Compound & Space group & System & Functional & Remark & Result \\
\hline
gallium monoarsenide (GaAs) & F-43m, No. 216 & ordered alloy with germanium at a site fraction x = 1/8 on the gallium sublattice, electrically neutral F-43m cell of Ga7GeAs8, tensile test along [111], fully relaxed apart from the imposed strain & r2SCAN & - & separation of the gallium–arsenic neighbours most extended by the load at 0% applied tensile strain 2.468 Å; separation of the gallium–arsenic neighbours most extended by the load at 1% applied tensile strain 2.482 Å; separation of the gallium–arsenic neighbours most extended by the load at 2.5% applied tensile strain 2.506 Å; separation of the gallium–arsenic neighbours most extended by the load at 5% applied tensile strain 2.551 Å; separation of the gallium–arsenic neighbours most extended by the load at 7.5% applied tensile strain 2.604 Å; separation of the gallium–arsenic neighbours most extended by the load at 10% applied tensile strain 2.669 Å \\
amorphous phase of Ga2O3 & - & reaction Ga-O + H2O → Ga-OH + H-O of one molecule with one Ga-O bond, product state at one 1.89 Å bond chosen for a low-energy transition state, attacked Ga bonded to 5 O, leaving O bonded to 3 Ga at 103° and 118° to that bond & r2SCAN+rVV10 & a learned potential made the glass; other bonds change too & d(Ga–O) between the attacked and leaving atoms 3.26 Å; Ga(attacked)–O(molecule) distance 1.89 Å; separation between the incoming molecule's O and the transferred H 1.43 Å; interatomic distance between the departing O and the migrating H 1.05 Å \\
rutile TiO2 & - & (101) film at -0.5% biaxial strain, space group P21/c, the ideal rutile cell's axes & PBEsol on r2SCAN+rVV10 geometries & not checked against measurements & ⟨Z*_aa⟩ of Ti 6.34 e; average Born dynamical charge of Ti along b 6.32 e; mean Born effective charge Z*_cc of Ti 7.63 e; ⟨Z*_aa⟩ of O -3.17 e; average Born dynamical charge of O along b -3.16 e; mean Born effective charge Z*_cc of O -3.81 e \\
gaseous AuCl(C2H4) & - & name: chloro(ethylene)gold & binary-encounter-Bethe (BEB) theory on Hartree-Fock orbitals with an ωB97M-V threshold & not checked against measurements; Hartree-Fock's electronic state may differ from DFT's & total electron-impact ionization cross section at 10 eV 0.0856 Å²; total electron-impact ionization cross section at 12 eV 0.814 Å²; total electron-impact ionization cross section at 15 eV 2.39 Å²; total electron-impact ionization cross section at 20 eV 5.39 Å²; total electron-impact ionization cross section at 30 eV 9.67 Å²; total electron-impact ionization cross section at 50 eV 13.2 Å² \\
HfO2 on Si(001) with an interfacial SiO2 layer & - & Si atom (bonded to 2 O at 1.63 to 1.64 Å and 2 Si at 2.32 to 2.37 Å; 4.1 Å from the defect's centre; 0.6 Å into the Si from the Si/SiO2 interface at the channel's upper face) at interstitial H (charge -1; 2.2 Å into the amorphous SiO2 from the Si/SiO2 interface at the channel's upper face) in a stack & PBEsol ΔSCF on HSE06 geometries & atoms' shifts narrowly missed their lab check; one small model of the interface; includes a wider rearrangement of the stack; the frozen core made Si's shifts 12% too large in test molecules & Si 2p CLS vs. the average BE inside defect-free Si 1.54 eV; Si 2p initial-state shift with respect to the average binding energy in the interior of the silicon without the defect 0.87 eV; final-state contribution to the Si 2p core-level shift relative to the mean line inside defect-free Si 0.67 eV \\
dissociation of adsorbed AlHBr into adsorbed AlH and Br on Mo(110) & - & - & r2SCAN+rVV10//rev-vdW-DF2 & this method puts whole depositions too far uphill; a bond is so stretched that an adsorbate may be little more than its pieces & energy change of the surface reaction, each species adsorbed on its own -0.40 eV \\
monoclinic hafnium(IV) oxide & - & substitutional Ni impurity at the Hf site (Ni_Hf), total spin moment of 1 μB in the -1 charge state and 2 μB in the -2 charge state & HSE06 & the spin is unsure; the host also self-traps holes; such energies were too low in their lab check & vertical optical emission energy, defect to valence band, charge -2 before capture 0.40 eV; vertical valence-band-to-defect transition energy, initial charge -1 2.72 eV \\
α-cristobalite SiO2(101) with 4.9 single silanols per nm² & - & reaction O-SiH(NMe2)2* + NH2 → O-Si(NMe2)2* + NH3 (hydrogen abstraction by a radical; following O-H* + SiH(NMe2)3 → O-SiH(NMe2)2* + HNMe2; the grafted Si is bonded to one O of the surface), 1.63 nm² cell & rev-vdW-DF2//r2SCAN+rVV10 & not checked against measurements; no other adsorption site was searched & initial-state adsorption energy ΔE_ads (negative if energetically favourable) -0.39 eV \\
bare Si(100) p(2×2) surface with tilted dimers & - & surface Si atom (bonded to 3 Si, and to N of the adsorbate; 0.4 Å below the adsorbate-free surface's top heavy atom; one of 2 alike) beside intact adsorbed ZrCp(NMe2)3, coverage = 0.85/nm2 & PBEsol ΔSCF on r2SCAN+rVV10 geometries & its lab check passed, but had no case like this; partly dissociated, with a bond stretched by over 18% & Si 2p3/2 binding energy (referenced to the vacuum level of the adsorbate-free surface, calibrated to one measured line) 104.75 eV; XPS chemical shift of Si 2p3/2 from the substrate component 0.41 eV \\
hydroxylated (-111) face of monoclinic-phase ZrO2 bearing 4.5 bridging OH groups per square nanometer & - & surface O atom (bonded to 2 Zr, and to Zr of the adsorbate; 0.4 Å below the adsorbate-free surface's top heavy atom) beside the adsorbed product of the step (O)2Zr(C5H5)(NMe2)* + H2O → (O)2Zr(C5H5)(OH)* + HNMe2 (earlier: ZrCp(NMe2)3 binds at O-H and loses NMe2 as HNMe2, then the grafted group loses NMe2 as HNMe2 to another O-H), coverage = 0.75/nm2 & r2SCAN ΔSCF on r2SCAN+rVV10 geometries & its lab check passed, but had no case like this; the product may have lower forms & O 1s binding energy (referenced to the vacuum level of the adsorbate-free surface, calibrated to one measured line) 534.34 eV; XPS chemical shift of O 1s from the substrate component -0.32 eV; initial-state contribution to the substrate-referenced oxygen 1s binding-energy shift -0.27 eV; core-hole screening contribution to the O 1s BE shift relative to the substrate signal -0.05 eV \\
4H-carborundum & - & substitutional N impurity at the C site (N_C), 4H, hexagonal C site, charge state +1 & HSE06 & - & onsite force constant Φ_ii of the nitrogen atom along any direction 19.3 eV/Å² \\
amorphous In-Ga-Zn-O (In:Ga:Zn = 4:1:1) & - & O atom (bonded to 2 In and 1 Zn; to 3 In and 1 Zn without the defect; 3.34 Å from the defect) at an O vacancy (charge 0; the missing O was bonded to 3 In and 1 Zn; nearest metals In at 1.9 Å, In at 2.0 Å, In at 2.4 Å, Zn at 2.7 Å and Ga at 3.6 Å) & r2SCAN & not checked against measurements; a learned potential made the glass; it may ionize in a larger cell; with the core hole its sign may differ & O 1s BE shift (initial state only) vs. mean O BE of the defect-free film -0.02 eV; O 1s binding energy shift in the initial-state approximation, relative to the same atom without the defect -0.25 eV \\